crystal; space group; case; functional; remark; solute-vacancy binding energy (positive if they attract) [eV]
Mo2C; Pbcn; Rh migration by the vacancy mechanism, on Mo's site, paired with a vacancy of Mo, axes a < c < b; optB86b-vdW on r²SCAN geometries; not checked against measurements; 0.42
OsAl; Pm-3m; Pt migration by the vacancy mechanism, on Os's site, paired with a vacancy of Os; optB86b-vdW on r²SCAN geometries; not checked against measurements; 0.18
TaB2; P6/mmm, #191; vacancy-mediated migration of Y, on Ta's site, paired with a vacancy of Ta; r2SCAN; "not checked against measurements; the ideal crystal is unstable in this method"; 0.01
RuSi; Pm-3m; Ge migration by the vacancy mechanism, on Ru's site, paired with a vacancy of Ru; RPBE on r²SCAN geometries; "not checked against measurements; may not be converged with the cell's size"; 0.28